DFT results

Within r²SCAN, manganite (HMnO2) is found to have a net magnetic moment μ of 0.00 μ_B/atom.
Within r²SCAN, Np2Rh2In [P4/mbm] is found to have a net magnetic moment μ of 0.00 μ_B/atom.
Within PBE, tetragonal Cu2Si2Y [I4/mmm] is found to have a net magnetic moment μ of 0.00 μ_B/atom.
Within r²SCAN, tetragonal O6Os2Ra [P4/m] (remark: the magnetic order is undecided) is found to have a net magnetic moment μ of 0.00 μ_B/atom.
Within r²SCAN, tetragonal LuRu2Si2 [I4/mmm] is found to have a net magnetic moment μ of 0.00 μ_B/atom.
monoclinic Fe4NaS4 [P2/m] was studied in r2SCAN+rVV10, where its net magnetic moment μ equals 0.00 μ_B/atom.
rhombohedral BBa2O6Ru [R-3m] was studied in r²SCAN (remark: the magnetic order is undecided), where its net magnetic moment μ equals 0.00 μ_B/atom.
tetragonal F3Mg2NNi [P4/mmm] was studied in r2SCAN+rVV10, where its net magnetic moment μ equals 0.00 μ_B/atom.
tetragonal K3MnO4 [I-42m] was studied in r2SCAN+U, where its net magnetic moment μ equals 0.00 μ_B/atom.
rhombohedral Co5Ga9Ru6 [R-3m] was studied in PBE, where its net magnetic moment μ equals 0.20 μ_B/atom.
tetragonal F8Na2U [I4/mmm] was studied in r²SCAN, where its net magnetic moment μ equals 0.00 μ_B/atom.
Within r²SCAN, monoclinic B2F8LiNa [C2/m] is found to have a net magnetic moment μ of 0.00 μ_B/atom.
Rb2K2BaAs2 [Pnma] was studied in r2SCAN+rVV10, where its net magnetic moment μ equals 0.00 μ_B/atom.
orthorhombic O2S [Aea2] was studied in r2SCAN+D4, where its net magnetic moment μ equals 0.00 μ_B/atom.
orthorhombic Bi2Se3 [P2_12_12_1] was studied in r2SCAN+rVV10, where its net magnetic moment μ equals 0.00 μ_B/atom.
monoclinic Mn2NaO4 [C2/m] was studied in r²SCAN, where its net magnetic moment μ equals 0.00 μ_B/atom.
Within r²SCAN, tetragonal Mn3N4Si [I-4m2] is found to have a net magnetic moment μ of 0.00 μ_B/atom.
orthorhombic Al2ScZr [Amm2] was studied in r²SCAN (remark: the magnetic order is undecided), where its net magnetic moment μ equals 0.00 μ_B/atom.
Within r2SCAN+U, orthorhombic FeNdO5Sr2 [Ima2] (remark: 4f moments left out) is found to have a net magnetic moment μ of 0.00 μ_B/atom.
monoclinic B3O6Sb [C2] was studied in PBE, where its net magnetic moment μ equals 0.00 μ_B/atom.
monoclinic AlNO2Sn [Cc] was studied in PBE, where its net magnetic moment μ equals 0.00 μ_B/atom.
Within r²SCAN, orthorhombic NbPtSi [Pnma] is found to have a net magnetic moment μ of 0.00 μ_B/atom.
tetragonal GeNbSb [P4/nmm] was studied in r²SCAN, where its net magnetic moment μ equals 0.00 μ_B/atom.
LiMn2RuO6 [R3] was studied in r²SCAN, where its net magnetic moment μ equals 0.10 μ_B/atom.
orthorhombic LiS2Sb [Pnma] was studied in r2SCAN+D4, where its net magnetic moment μ equals 0.00 μ_B/atom.
rhombohedral LuO2Tl [R-3m] was studied in r2SCAN+rVV10, where its net magnetic moment μ equals 0.00 μ_B/atom.
Co2IBr3 [P2221] was studied in r²SCAN, where its net magnetic moment μ equals 0.00 μ_B/atom.
Within r²SCAN, monoclinic CaMgN2Zn [P2/m] is found to have a net magnetic moment μ of 0.00 μ_B/atom.
Within r²SCAN, tetragonal As4Li3V4 [P4mm] is found to have a net magnetic moment μ of 0.00 μ_B/atom.
Within PBE, cubic Au2LuYb [Fm-3m] is found to have a net magnetic moment μ of 0.00 μ_B/atom.
Within r²SCAN, NaF(BF4) [P-1] is found to have a net magnetic moment μ of 0.00 μ_B/atom.
LuHg2F7 [Imm2] was studied in r²SCAN, where its net magnetic moment μ equals 0.00 μ_B/atom.